Crystal, Space group, Case, Functional, Remark, Magnetization M [μB/atom]
ScWFe, No. 74, -, DFT (PBEsol), -, 0.17
Co₅Ni₂Si₂Ge₂, No. 156, -, DFT-LDA, -, 0.08
MnRu₂Ga, No. 166, +1.5% isotropic strain within the (101̄0) plane, HSE06 hybrid DFT, -, 0.00
Mn3WO6, R-3, -, HSEsol, not the ground state, 1.50
HoSb₂O₄I, No. 123, -, DFT (PBEsol), -, 0.50
AgCrP₂S₆, No. 13, under uniaxial strain of -2.4% in the [001] direction, r2SCAN+rVV10, not the ground state, 0.30
BaSrMnZn₂As₂O₂, No. 107, -, HSE06 hybrid DFT, -, 0.55
SrCaFeGeO₆, No. 216, constrained to the SrCaFeSnO₆ lattice, BEEF-vdW, -, 0.40
FeCo2Ni, I-4m2, -0.8% biaxial strain in the (001) plane, DFT-LDA, -, 1.50
Sr₃TiFe₂O₉, No. 123, -, rSCAN, -, 0.53
CuNi₂In, No. 119, constrained to the PtNi₂In lattice, rMS-RPBEl, -, 0.00
rutile VO₂, -, under uniaxial strain of +3% in the [110] direction, r2SCAN meta-GGA, -, 0.33
Cr₃Rh₁₃, No. 38, pressure: 8 GPa, mBEEF, -, 0.31
RuPt₂AgIr₄, No. 166, -, r2SCAN meta-GGA, -, 0.57
EuCl₃, No. 176, -, N12, -, 1.50
Mn₃Co₄Ge, No. 63, -, r2SCAN meta-GGA, -, 1.63